formula, symmetry, system, method, density of states within about 0.2 eV of the Fermi level [states/eV per atom]
Co2 Si2 Y1, I4/mmm, "(100) surface plane, slab thickness = 11.5 Å", HSE06, 0.359
C14 Laves phase TaV2, -, "(10-10) surface plane, slab thickness = 8.7 Å", HSE06, 0.659
Mo4BSi, P4/mcc, "(101) surface, 9.2 Å film", optB88-vdW, 0.619
Sb1 Sc2, -, "(101)-oriented slab, ~7 Å thick", r²SCAN, 1.059